DFT results

| formula | space group | case | functional | remark | result |
|---|---|---|---|---|---|
| sinoite (disilicon dinitride oxide) | - | iron substituting for silicon (Fe_Si) | r2SCAN with HSE06 band edges | - | (+/0) charge transition level above the VBM 0.82 eV; (+/0) charge transition level below the CBM 5.78 eV; (0/-) charge transition level above the VBM 1.73 eV; (0/-) charge transition level below the CBM 4.88 eV; (-/2-) charge transition level above the VBM 4.99 eV; (-/2-) charge transition level below the CBM 1.62 eV |
| HgTe (mercury telluride) | P3221, No. 154 | indium substituting for mercury (In_Hg) | DD-RSH-CAM | - | (+/0) charge transition level above the VBM 0.94 eV; (+/0) charge transition level below the CBM 0.00 eV |
| CrSr2N3 | P-1, No. 2 | sulfur substituting for nitrogen (S_N), 2i site at (0.13, 0.35, 0.74) | r2SCAN with HSE06 band edges | - | (+/0) charge transition level above the VBM 0.89 eV; (+/0) charge transition level below the CBM 1.06 eV |
| Hg2CuBS4 | I-4, No. 82 | europium substituting for mercury (Eu_Hg), 2c site (0, 0.5, 0.25), most favorable growth conditions for this defect | r2SCAN with HSE06 band edges | further charges may be stable | E_form at the VBM (q = 0) 0.72 eV; E_form at the VBM (q = -1) 2.41 eV |
| K4Ru(NO2)6 (potassium hexanitroruthenate(II)) | R-3, No. 148 | (10-11) facet, terminated by O over KO | r²SCAN | - | E_surf 0.18 J/m^2 |
| zinc-blende beryllium selenide | - | selenium vacancy (V_Se) | r2SCAN with HSE06 band edges | - | no-phonon line energy for electron trapping by the defect in charge state +2 1.79 eV; d_FC (electron capture, initial charge state +2) 0.53 eV; ⟨ħω⟩ (e⁻ capture, initial q = +2) 34 meV; S (Huang–Rhys, lower bound) for e⁻ capture at q = +2 15.8; classical barrier for electron capture by multiphonon emission at a center of charge +2 0.74 eV; luminescence band maximum for radiative capture of an electron by the defect with charge +2 1.26 eV |
| ScSr3P3 | P21/c, No. 14 | strontium vacancy (V_Sr), 4e site, x = 0.31, y = 0.74, z = 0.79, in the growth limit that most favours the defect | r2SCAN+rVV10 with HSE06 band edges | further charges may be stable | formation energy with the Fermi level at midgap 2.72 eV |
| ZnTe (zinc telluride) | F-43m, No. 216 | zinc-on-tellurium antisite (Zn_Te), Δμ at the growth limit of lowest defect ΔH_f | r2SCAN+rVV10 with HSE06 band edges | - | formation energy with the Fermi level at midgap 2.89 eV |
| V0.75Zr0.25N | Fm-3m | random alloy | r²SCAN | - | V/N 9.9 Å³/atom |
| ZnHoCsTe3 | Cmcm, No. 63 | magnesium substituting for holmium (Mg_Ho) | HSE | further charges may be stable; 4f levels left out | (+/-) charge transition level above the VBM 0.15 eV; (+/-) charge transition level below the CBM 1.92 eV |
| AgNi4Zr | F-43m, No. 216 | (100) facet, terminated by half a layer of Ag over 2 Ni | r²SCAN | - | change in distance of the outermost Ag atoms from the slab midplane on relaxation -0.10 Å |
| Sr7HfB6O18 | R-3, No. 148 | (10-11) facet, terminated by O over B, from the bulk band edges | HSE | - | E_vac − E_CBM 1.20 eV |
| InBa2O3F | P4/nmm, No. 129 | (001) facet, terminated by F over Ba | r²SCAN | - | change in distance of the outermost F atoms from the slab midplane on relaxation -0.13 Å |
| clinobarylite (Be2BaSi2O7) | - | phosphorus substituting for silicon (P_Si) | r2SCAN with HSE06 band edges | further charges may be stable | (+/-) charge transition level above the VBM 5.91 eV; (+/-) charge transition level below the CBM 1.73 eV |
| wurtzite aluminum nitride | P63mc, No. 186 | carbon substituting for nitrogen (C_N) | r²SCAN | - | metastable (3+/2+) charge transition level above the VBM -0.67 eV |
| GexHf1−xO2 (x = 0.976) | P42/mnm, No. 136 | disordered solid solution | HSE | - | bandgap calculated with spin–orbit coupling (SOC) 3.74 eV; calculated bandgap bowing coefficient b 2.00 eV |